First-principles data

LiNbTe₂ (space group P3̄m1) was studied in DFT-r2SCAN, where its mean interband contribution to Im ε between 800 and 2500 nm equals 10.4, its spectrally averaged (700–1350 nm) volume-normalised absorption of a small nanosphere in water equals 7.7 μm² per μm³ and its spectrally averaged (400–700 nm) volume-normalised absorption of a small nanosphere in water equals 11.4 μm² per μm³.
Within DFT-r2SCAN, BaHoMn₂O₆ (space group P4/mmm) (remark: 4f moments left out) is found to have a maximum magnetic moment on an individual atom of 2.92 μ_B, a magnetization of 0.72 T, a Fermi-level spin polarization magnitude of 100 % and an energy advantage of parallel spin alignment over the best alternative arrangement of 13 meV per magnetic atom.
Within DFT-HSE06, LiAgTe (space group P4/nmm) is found to have a calculated E_g of 1.9 eV.
Within r2SCAN+rVV10, CsPd5BiS2 (space group Amm2) is found to have a formation enthalpy of -0.5 eV/atom.